Q: What does HSE06 give for the chlorine-on-oxygen substitutional defect in InGaZnO<sub>4</sub> (amorphous) (parent site O, CN = 4: Zn (1.97 Å), In (2.06, 2.20, 2.21 Å)) (remark: a learned potential made the glass; not checked against measurements; one site in one model)?
A: The (+/-) defect level below the bottom of the conduction band is -0.41 eV.

Task: estimate the HSE06 result for N on O's site in amorphous Ga-Zn oxide (Ga:Zn = 1:1) (at an O site originally bonded to Ga at 1.80 Å, Zn at 1.85 Å, Zn at 1.96 Å) (remark: a learned potential made the glass; not checked against measurements, and a related check on crystals missed; a single hole may be bound too weakly; one site in one model).
Answer: (+/0) defect level below the bottom of the conduction band 1.49 eV, (0/-) defect level below the bottom of the conduction band 1.03 eV, (+/0) defect level above the top of the valence band 1.60 eV and (0/-) defect level above the top of the valence band 2.06 eV

Q: What does HISS give for one N atom replacing one O atom in amorphous In-Ga-Zn oxide (In:Ga:Zn atomic ratio 3:2:1) (at an O position whose bonds measured 1.88 and 1.89 Å to Ga and 2.25 and 2.29 Å to In before the defect was created) (remark: a learned potential made the glass; not checked against measurements, and a related check on crystals missed; one site in one model)?
A: The (+/-) defect level below the bottom of the conduction band is 1.33 eV and the (+/-) defect level above the top of the valence band is 1.99 eV.

Q: What does HSE06 (relaxed in HSE06) give for interstitial O in non-crystalline In<sub>2</sub>O<sub>3</sub> (peroxo species when q = 0, r(O–In) = 2.12, 2.20 Å and, for the partner atom, r(O′–In) = 2.17, 2.21 Å) (remark: a learned potential made the glass; not checked against measurements, and a related check on crystals missed; one site in one model)?
A: The (0/-) defect level below the bottom of the conduction band is -0.13 eV, the (-/2-) defect level below the bottom of the conduction band is 0.62 eV, the (0/2-) defect level above the top of the valence band is 1.90 eV, the (0/-) defect level above the top of the valence band is 2.28 eV and the (-/2-) defect level above the top of the valence band is 1.52 eV.

Task: estimate the r2SCAN result for one N atom replacing one O atom in amorphous In-Ga-Zn oxide (In:Ga:Zn atomic ratio 3:1:1) (parent site O, CN = 4: Zn (2.07 Å), In (2.12, 2.16, 2.22 Å)) (remark: a learned potential made the glass; not checked against measurements, and a related check on crystals missed; a single hole may be bound too weakly; one site in one model).
Answer: (+/0) defect level below the bottom of the conduction band 0.52 eV, (0/-) defect level below the bottom of the conduction band 0.77 eV, (+/0) defect level above the top of the valence band 0.72 eV and (0/-) defect level above the top of the valence band 0.48 eV

Task: estimate the HSE06 result for F on O's site in amorphous In-Ga oxide (In:Ga = 2:1) (at an O site originally bonded to Ga at 1.90 Å, In at 2.14 Å, In at 2.20 Å, In at 2.43 Å) (remark: a learned potential made the glass; not checked against measurements; one site in one model; includes a lasting rearrangement of the glass).
Answer: (+/-) defect level below the bottom of the conduction band -1.77 eV

Q: What does HISS give for O-site N in amorphous In-Ga mixed oxide ([In]:[Ga] = 3:1) (O site, first coordination shell in the undefected structure: 3 In at 2.06, 2.07, 2.10 Å) (remark: a learned potential made the glass; not checked against measurements, and a related check on crystals missed; one site in one model)?
A: The (+/-) defect level below the bottom of the conduction band is 0.41 eV and the (+/-) defect level above the top of the valence band is 2.78 eV.

Task: estimate the HSE06 (relaxed in HSE06) result for one Cl atom replacing one O atom in amorphous In-Ga-Zn oxide (In:Ga:Zn atomic ratio 1:1:4) (O site originally coordinated by two Ga at 1.85 and 1.85 Å and one Zn at 1.92 Å) (remark: a learned potential made the glass; not checked against measurements; one site in one model; includes a lasting rearrangement of the glass).
Answer: (+/-) defect level below the bottom of the conduction band -0.66 eV